Computed values

Formula & Case & Functional & Si-Ge bond length of the newly formed bond in the product [Å] & H-Sn bond length of the newly formed bond in the product [Å] \\
\hline
otherwise H-covered Ge(001)-2×1 & reaction SiH3Cl(g) → SiH2Cl* + H* (dissociative adsorption; SiH2Cl goes to the Ge atom and H to the Sn atom) at the two atoms of one dimer (bare Ge and bare Sn), 2.56 nm² cell & r2SCAN+rVV10 & 2.37 & 1.72 \\